Calculated properties

At the r²SCAN level, V3 W5 (space group Im-3m, no. 229) (+2.4% strain along the [111] axis, no transverse cell relaxation) shows a mean nearest-neighbour (NN) spacing of 2.691 Å, a distance from vanadium to the closest atom in its first coordination shell of 2.691 Å and a maximum first-shell bond length around vanadium of 2.748 Å.
According to r²SCAN+D3(BJ), Hf2 S1 Se5 W1 (space group Cm, no. 8) (fixed VHf2SSe5 cell) has a mean nearest-neighbour (NN) spacing of 2.566 Å and an average W-site bond length (6 nearest neighbors) of 2.560 Å.
At the HSE06 level, GaAl2As3 (space group P3m1) (+3.6% biaxial strain in the (0001) plane, other dimensions held) shows a mean nearest-neighbour (NN) spacing of 2.485 Å, a distance from aluminum to the closest atom in its first coordination shell of 2.481 Å and a maximum first-shell bond length around aluminum of 2.527 Å.
According to PBEsol, N2 Te1 U2 (space group I4/mmm, no. 139) (strained +1.8% in shear between [100] and [001]) has a mean nearest-neighbour (NN) spacing of 2.443 Å, a distance from uranium to the closest atom in its first coordination shell of 2.228 Å and a maximum first-shell bond length around uranium of 2.231 Å.
At the r²SCAN level, Ba2 Cd4 In1 Si3 (space group P-4m2, no. 115) (fixed Ba2Ag4InSi3 cell) shows a mean nearest-neighbour (NN) spacing of 2.796 Å and an average distance from the Cd site to its first coordination shell of 2.708 Å.
At the r²SCAN level, Bi4 S1 Sc5 (space group I4/mmm, no. 139) (fixed Sc5Sb4S cell) shows a mean nearest-neighbour (NN) spacing of 2.778 Å and an average Bi-site bond length (6 nearest neighbors) of 2.920 Å.
According to r²SCAN+D3(BJ), C2H6Cl5SeTa (space group Cmc21) (+2.25% shear strain between [001] and [100]) has a mean nearest-neighbour (NN) spacing of 1.636 Å, a distance from hydrogen to the closest atom in its first coordination shell of 1.085 Å and a maximum first-shell bond length around hydrogen of 1.087 Å.
According to PBEsol, Fe1 N1 Ti1 (space group P4/nmm, no. 129) (magnetic ordering: 90° spiral) has a mean nearest-neighbour (NN) spacing of 1.976 Å.
At the r²SCAN level, Lu2CN2O2 (space group P63/mmc) (on the lattice of In2CN2O2) shows a mean nearest-neighbour (NN) spacing of 1.738 Å and an average Lu-site bond length (3 nearest neighbors) of 2.122 Å.
At the r²SCAN level, Ti4C3Sn (space group R-3m) (on the lattice of Ti4C3Bi) shows a mean nearest-neighbour (NN) spacing of 2.248 Å and an average Sn-site bond length (12 nearest neighbors) of 3.110 Å.
At the r²SCAN level, N5 Ti4 (space group C2/m, no. 12) (fixed Zr4N5 cell) shows a mean nearest-neighbour (NN) spacing of 1.974 Å and an average Ti-site bond length (6 nearest neighbors) of 2.229 Å.
At the r²SCAN level, Al4 N1 P2 Sb1 (space group Amm2, no. 38) (strained +4.5% in shear between [010] and [001]) shows a mean nearest-neighbour (NN) spacing of 2.174 Å, a distance from nitrogen to the closest atom in its first coordination shell of 1.952 Å and a maximum first-shell bond length around nitrogen of 2.173 Å.
At the r²SCAN level, MgLa2TaO6 (space group R-3) (-3% biaxial strain in the (11-20) plane, other dimensions held) shows a mean nearest-neighbour (NN) spacing of 2.077 Å, a distance from lanthanum to the closest atom in its first coordination shell of 2.390 Å and a maximum first-shell bond length around lanthanum of 2.406 Å.
At the r²SCAN+D3(BJ) level, Br3 Nb1 O1 (space group Aem2, no. 39) (fixed VOBr3 cell) shows a mean nearest-neighbour (NN) spacing of 2.180 Å and an average distance from the Nb site to its first coordination shell of 1.775 Å.
At the HSE06 level, Al5 As7 Ga3 P1 (space group Pm, no. 6) (+1.6% strain along the [001] axis, no transverse cell relaxation) shows a mean nearest-neighbour (NN) spacing of 2.446 Å, a distance from phosphorus to the closest atom in its first coordination shell of 2.402 Å and a maximum first-shell bond length around phosphorus of 2.422 Å.
At the r²SCAN+rVV10 level, S1 Se5 Ti1 Zr2 (space group P3m1, no. 156) (fixed TiPt2SSe5 cell) shows a mean nearest-neighbour (NN) spacing of 2.590 Å and an average Zr-site bond length (6 nearest neighbors) of 2.620 Å.